Calculated properties

## FrFeF6 (R-3)
HISS results
bulk modulus: 6 GPa

## HfAl2 (Cmmm)
SevenNet-l3i5 (machine-learned potential) results
bulk modulus: 115 GPa

## CoNi3Cu8 (P-3m1)
DFT-PBEsol results
bulk modulus: 188 GPa

## Ru3TiAl2 (P-3m1)
PET-OMAD-S (machine-learned potential) results
bulk modulus: 202 GPa